First-principles data

Task: estimate the r2SCAN+rVV10 result for the reaction MoCl5 → MoCl4(Cl)* + Cl* (in which the surface's Si-Cl bond parts, with what it took from the surface in brackets) on β-Si3N4(0001) covered with Cl (6.0 nm⁻²) and NH (6.0 nm⁻²) (1.50 nm² cell).
Answer: dTS(Cl–Si) of the bond formed in the reaction 2.72 Å, dTS(Si–Cl) of the bond cleaved in the reaction 2.94 Å, lower limit of the transition-state imaginary frequency 122 cm^-1 and zero-point energy correction to the transition-state energy relative to the separated reactants 0.01 eV